First-principles data

epsilon-In$_2$S$_3$, Bi on the S site, 1 in 18 / DFT-PBEsol (remark: doubtful) / net spin moment of the cell: 0.099 μB / largest spin moment on one atom: 0.028 μB
InLaO [P4/nmm, no. 129], (100) face, 6.1 Å film / DFT-HSE06 (remark: doubtful: it includes the strain energy of another functional's geometry) / surface energy: 0.72 J/m2